Calculated properties

* trigonal Cu₂NaS₂ [P3̄m1]: anisotropic Eliashberg theory in PBEsol critical temperature within the anisotropic Migdal–Eliashberg formalism 0.0 K
* Cu2Fe5S8 [P-4m2]: DFT (r2SCAN) volume per atom 20.4 Å3/atom
* trigonal Au₃TlTe₂ [P3̄m1]: r²SCAN+rVV10 ρ 9.63 g/cc, energy relative to the most stable decomposition products 92 meV/atom, cohesive energy 3.18 eV atom⁻¹
* monoclinic CuHf [P2₁/m]: DFT-PBE net magnetic moment μ 0.00 μB per atom
* orthorhombic Bi₄CdSrBa₄ [I222]: DFT-PBEsol net magnetic moment μ 0.00 μB per atom
* trigonal NbLi₂KO₄ [P3₁21]: r²SCANh calculated band gap 6.00 eV
* orthorhombic FeMn₃Sb₄ [Cmce]: DFT (r2SCAN) formation energy -0.13 eV atom⁻¹
* Na2CoSe2 [Ibam]: r²SCAN+rVV10 bulk modulus B 33 GPa